Q: What does GFN1-xTB (tight binding) give for tetragonal ordered PbSe0.5Te0.5 (P4/nmm, #129) ((001) plane strained biaxially by +2.4%)?
A: The lowest optical phonon at the zone centre (negative if imaginary) is -117.9 cm⁻¹.

Q: What does HSE06+D3(BJ) give for trigonal Mo3PtS7Te (P3m1, #156)?
A: The lowest optical phonon at the zone centre (negative if imaginary) is 24.20 cm⁻¹.